{"compound": "BaZrN2", "space_group": "No. 129", "system": "La_Ba", "method": "r²SCAN with HSE06 band edges", "E_CBM - E(0/+) [eV]": 0.00}
{"compound": "Zr2Cr3Mn(110) slab", "space_group": "No. 12", "system": "top layer Zr, then Cr and, on the other side, top layer Cr2Mn, then Zr", "method": "DFT (r2SCAN)", "average surface energy of the two slab faces [J m⁻²]": 2.03, "mean direction-averaged surface stress (tensile positive) [N/m]": 0.1}
{"compound": "Li4InAsO6", "space_group": "No. 5", "system": "V_In, in the growth regime where the defect forms most readily", "method": "r²SCAN with HSE06 band edges", "remark": "further charges may be stable", "formation energy (charge +2, Fermi level at VBM) [eV]": 1.86, "formation energy (charge +1, Fermi level at VBM) [eV]": 3.00, "formation energy (charge 0, Fermi level at VBM) [eV]": 4.49, "formation energy (charge -1, Fermi level at VBM) [eV]": 6.48, "formation energy (charge -2, Fermi level at VBM) [eV]": 7.24, "formation energy (charge -3, Fermi level at VBM) [eV]": 9.76}
{"compound": "kyanite-type Al2GeO5", "space_group": "No. 2", "system": "Al_i", "method": "r²SCAN with HSE06 band edges", "remark": "further charges may be stable", "E(2+/3+) - E_VBM [eV]": 2.68, "E_CBM - E(2+/3+) [eV]": 3.36, "E(+/2+) - E_VBM [eV]": 3.73, "E_CBM - E(+/2+) [eV]": 2.31, "E(0/+) - E_VBM [eV]": 5.96, "E_CBM - E(0/+) [eV]": 0.08}